reaction TiBr4* → TiBr3* + Br* on Al-terminated γ-TiAl(110) precovered with 6.6 C2H5 per nm², cell cross-section 1.37 nm^2
functional: rev-vdW-DF2
remark: the barrier may be too high, as the path starts above the reactants' lowest state; the surface itself rearranges; the layer rearranges into a higher form than its reference, and a lower one may exist; may include a further rebuilding of the surface
d(Ti–Br) at the transition state for the bond being cleaved: 3.09 Å
magnitude of the TS imaginary frequency with the slab atoms held fixed: 88 1/cm
q_ads(TS), net Bader charge: -0.57 e
ZPE correction to the forward barrier: -0.02 eV

the reaction TiBr4* → TiBr3* + Br* on Si-terminated C54-TiSi2(111) precovered with 17.6 H per nm², 1.36 nm² cell
functional: rev-vdW-DF2
remark: the layer has a lower arrangement that the search missed; the surface itself rearranges; the search may have missed a lower arrangement of the layer; may include a further rebuilding of the surface
d(Ti–Br) at the transition state for the bond being cleaved: 2.82 Å
magnitude of the TS imaginary frequency with the slab atoms held fixed: 12 1/cm
q_ads(TS), net Bader charge: -0.32 e
ZPE correction to the forward barrier: -0.01 eV